{"formula": "alpha-quartz silicon dioxide", "sg": "P3₂21, No. 154", "case": "pair made of Ge incorporated on the Si sublattice and N incorporated on the O sublattice, charge 0, spin 1/2, about C1 symmetry, nucleus: O with 2 Si at 1.61 Å, 2.67 Å from the atom with the most spin", "xc": "r2SCAN on HSE06 geometries", "remark": "in a test radical the isotropic part was over 25% off the all-electron value", "isotropic ¹⁷O hyperfine coupling a [MHz]": -5.01, "axial ¹⁷O hyperfine coupling b (A∥ = a + 2b) [MHz]": -7.98}
{"formula": "wurtzite-phase AlN in which 2.08% of the anions are replaced by carbon and 2.08% by oxygen", "case": "Al₄₈CN₄₆O periodic cell, no epitaxial constraint, relaxed lattice", "xc": "r2SCAN+rVV10", "remark": "this method missed its lab check", "optical permittivity perpendicular to c": 4.20, "optical permittivity along c": 4.41}
{"formula": "an isolated pair of neutral Be and La atoms", "case": "lowest electronic state found, head-on collision, by centre-of-mass energy", "xc": "scalar-relativistic LDA", "remark": "not checked against measurements", "distance of closest approach (at 1000 eV) [Å]": 0.3824, "distance of closest approach (at 3000 eV) [Å]": 0.2386}
{"formula": "alpha-gallia", "sg": "R3̄c, No. 167", "case": "P incorporated on the O sublattice, defect charge -1, concentration 1e20 cm⁻³, carrier-phonon scattering not included", "xc": "PBEsol (partly with r2SCAN force constants) + T-matrix and Boltzmann transport", "remark": "the same calculation in r2SCAN missed its lab check on dopants that give free carriers; the defect's scattering is probably a little low", "mean phonon-defect scattering rate from the force-constant change alone (1.5 THz) [ns⁻¹]": 6.1, "mean phonon-defect scattering rate from the force-constant change alone (2 THz) [ns⁻¹]": 29, "mean phonon-defect scattering rate from the force-constant change alone (3 THz) [ns⁻¹]": 170, "mean phonon-defect scattering rate from the force-constant change alone (4 THz) [ns⁻¹]": 110, "mean phonon-defect scattering rate from the force-constant change alone (6 THz) [ns⁻¹]": 120, "mean phonon-defect scattering rate from the force-constant change alone (8 THz) [ns⁻¹]": 160}
{"formula": "gaseous BaO⁻", "case": "doublet, anion of: barium monoxide", "xc": "ωB97X-D3(BJ)", "Ba-O distance [Å]": 1.963}
{"formula": "ScSi", "sg": "Cmcm", "case": "Sc on Si's site paired with one Si vacancy", "xc": "RPBE + transition-state theory with r2SCAN vibrations", "remark": "the same calculation in r2SCAN missed its lab check on diffusion in compounds", "log10 of the defect's own diffusion coefficient in cm²/s at 300 °C (along a)": -26.7}
{"formula": "3C-SiC", "sg": "F-43m", "case": "interstitial Pt, in the lowest form on its migration path", "xc": "GGA-PBEsol", "remark": "not checked against measurements", "lowest principal value of the elastic dipole (positive if it expands the crystal) (charge 0) [eV]": 19.4, "middle principal value of the elastic dipole (positive if it expands the crystal) (charge 0) [eV]": 25.5, "highest principal value of the elastic dipole (positive if it expands the crystal) (charge 0) [eV]": 41.5}
{"formula": "octafluorocyclobutane adsorbed on TiN(111), with a full layer of O in the places of the next N", "case": "intact molecule, surface coverage 1.08 nm^-2", "xc": "r2SCAN+rVV10", "remark": "not checked against measurements; an idealized termination", "adsorption energy (negative if bound) [eV]": -0.42}